Simulation summary

rVV10 predicts that ordered GeS₁.₅Se₀.₅ (space group Pm, no. 6) (under biaxial strain of +1% in the (100) plane) has a frequency of the lowest Γ-point optical mode (negative values denote imaginary frequencies) of 83.72 cm⁻¹. r2SCAN predicts that NiAs-type NbS (-1% uniaxial deformation along [11̄00]) has an a of 3.277 Å, a unit-cell edge length c of 6.644 Å, a volumetric mass density of 6.671 g/cm^3, a nearest-neighbor distance averaged over all atoms of 2.521 Å, a minimum first-shell distance around S of 2.521 Å and a maximum first-shell S–neighbour separation r_max of 2.523 Å. When unstrained NbS (NiAs type, P63/mmc) is measured, a = 3.32, c = 6.46 Å (with excess S, X-ray powder diffraction). WC gives Na2ScCl5 (space group P4/mmm) an average volume per atom of 28.8 Å^3/atom. r2SCAN predicts that In₄GaP₃Sb₂ (space group Imm2, no. 44) has an a of 4.286 Å, a lattice parameter b of 4.306 Å, a unit-cell edge length c of 30.43 Å, a volumetric mass density of 5.118 g/cm^3 and a nearest-neighbor distance averaged over all atoms of 2.604 Å.